- anatase-type TiO<sub>2</sub> with 4 substitutional Sb and 1 vacancy, all on the Ti sublattice, per 16-formula-unit cell, lowest-energy configuration found, zero stress, space group P1: r2SCAN+rVV10 (remark: not checked against measurements) min(a, b, c) 3.812 Å, middle lattice parameter 3.839 Å, longest unit-cell edge 9.604 Å, formula unit volume V<sub>fu</sub> 35.13 Å^3, largest atomic shift from an ideal position 0.39 Å